TlBSe2S [Cc] by HSE → calculated smallest direct gap 2.20 eV
TiScRbO4 [P21/m] by r2SCAN+rVV10 → B_0 82 GPa
ReNiBiO6 [P-1] by r2SCAN+U → maximum local moment m_max 1.65 Bohr magnetons, J_s 0.00 T, energy of the lowest non-ferromagnetic order relative to the ferromagnetic state -5.3 meV per magnetic atom
Ir3Ta2Hf3 [P63/mcm] by GGA-PBE → ρ 16.65 g/cm^3, ΔE vs. competing phases 7 meV/atom, cohesive energy E_c 7.92 eV atom⁻¹, Fermi-level density of states 0.88 per eV per atom
Ir4Mn3 [Immm] by r²SCAN → volume 13.7 Å3/atom
Zn3Cs2N2S [P21] by r²SCAN → enthalpy of formation -0.41 eV atom⁻¹
Pd2KRbF6 [Pmma] by r²SCAN → ρ 4.79 g/cm^3, ΔE vs. competing phases -2 meV/atom, cohesive energy E_c 3.64 eV atom⁻¹
LiTiCl3 [R3c] by r2SCAN+U+rVV10 → ρ 2.64 g/cm^3
NaPH2 [P21/m] by r²SCAN → ρ 1.51 g/cm^3, ΔE vs. competing phases 16 meV/atom, cohesive energy E_c 2.54 eV atom⁻¹
Ir3Si [I4/mcm], compare: mixture by PBEsol against the same mixture → energy above the competing phase assemblage at the GGA-PBEsol level -2 meV/atom
D019 PtCo3 by GGA-PBEsol → ρ 13.21 g/cm^3, Fermi-level density of states 0.61 per eV per atom
EuSO4 (europium(II) sulfate) [Cmcm] by r²SCAN → ρ 4.74 g/cm^3, ΔE vs. competing phases 5 meV/atom, cohesive energy E_c 5.10 eV atom⁻¹ [measured: EuSO4 (BaSO4 type, Pnma): density 5.409 g/cm³ (X-ray diffraction)]